DFT results

r2SCAN+U run on NiFe5(PO4)6 (P1) finished: density of states effective mass for electrons = 14 m0, Nc at 300 K = 1.3e+21 per cm³, splitting between the lowest CB and the next like-spin CB = 1.54 eV, hole effective mass mh* = 15 m0, density-of-states mass md* for holes = 12 m0, 300 K effective density of valence-band states NV = 1.1e+21 per cm³
r2SCAN+U+rVV10 run on monoclinic KWCl6 (C2/c) finished: AFM–PM transition temperature TN = 3.6 K, magnetic transition temperature (MFA) = 5.1 K, Curie-Weiss temperature θCW = -3.4 K, magnon bandwidth W = 3.1 meV, spin-wave velocity along the fastest direction = 1.9 km/s, minimum spin-wave velocity = 0.66 km/s
r²SCAN run on orthorhombic MnAl2 (Pnma) finished: net magnetic moment μ = 0.00 μB per atom
r²SCAN run on tetragonal Sc2Mg2AuCd3 (P-4m2) finished: nearest-neighbour Sc–Au distance = 2.92 Å, nearest-neighbour Sc–Cd distance = 2.92 Å, nearest-neighbour Mg–Au distance = 2.94 Å, nearest-neighbour Mg–Cd distance = 2.94 Å
r²SCAN run on tetragonal La2Pd2AsPO2 (P4mm) finished: formation energy = -2.08 eV per atom
r2SCAN+rVV10 run on rhombohedral KLi2AsBr6 (R-3) finished: Vzz(K) = -1.19 ×10²¹ V/m², quadrupole asymmetry parameter for potassium = 0.00, magnitude of e²qQ/h at the K site = 1.74 MHz, highest nuclear quadrupole resonance frequency of potassium = 0.870 MHz, Vzz(Li) = 0.009 ×10²¹ V/m², quadrupole asymmetry parameter for lithium = 0.00
r²SCAN run on orthorhombic K2Hf2O5 (Pnna) finished: modulus of elasticity in shear = 47.4 GPa, Young modulus = 122 GPa, transverse contraction ratio = 0.29, volumetric mass density = 6.33 g/cc, bulk modulus under hydrostatic loading = 90.9 GPa, universal anisotropy index A^U = 0.42
r²SCAN run on ferroelectric LiTaO3 (R3c) finished: K/μ = 1.44, longitudinal acoustic velocity = 5.87 km/s, speed of sound (transverse waves) = 3.53 km/s, vm = 3.90 km/s, Debye temperature θD = 530 K, minimum lattice thermal conductivity κ_min = 1.5 W/m-K [experiment: longitudinal speed of sound = 6.19 km/s, transverse speed of sound = 3.6 km/s, Debye temperature = 452 K (single crystal, diffraction)]
r2SCAN+rVV10 run on Rb(NH3)2I (C2/c) finished: energy above the ground-state hull = 10 meV atom⁻¹, crystal binding energy relative to isolated atoms = 3.21 eV per atom, volumetric mass density = 2.72 g/cc, formation energy with SOC = -0.621 eV per atom
r²SCAN run on orthorhombic Y3OsO7 (C222_1) finished: magnitude of the spin contribution to the osmium magnetic moment in the presence of SOC = 1.31 μB
r²SCAN run on cubic LaSnB12 (Fm-3m) finished: formation energy = -0.20 eV per atom
r²SCAN run on Y4PdPt3 (Pm) finished: mean Bader effective charge QB of Y = 1.72 e, mean Bader effective charge QB of Pd = -1.43 e, mean Bader effective charge QB of Pt = -1.81 e
r2SCAN+rVV10 shifted to the HSE06 gap run on Pr2GeI2 (P-3m1) finished: no(589 nm) = 1.67, c-axis refractive index at 589 nm = 2.92
HSE run on orthorhombic PdGeTe (Pca2_1) finished: calculated band gap including spin-orbit coupling = 0.00 eV
r²SCAN run on tetragonal ScHf3Ga12 (P4mm) finished: Sc 3d projected DOS at the Fermi level (states/eV per Sc atom) = 0.38, Hf 5d projected DOS at the Fermi level (states/eV per Hf atom) = 0.38, Ga 4s projected DOS at the Fermi level (states/eV per Ga atom) = 0.036, Ga 4p projected DOS at the Fermi level (states/eV per Ga atom) = 0.11
r2SCAN+rVV10 run on tetragonal Ba2PaSbS6 (P4/mmm) finished: nearest-neighbour Pa–S distance = 2.55 Å, nearest-neighbour Sb–S distance = 2.61 Å, nearest-neighbour Ba–S distance = 3.44 Å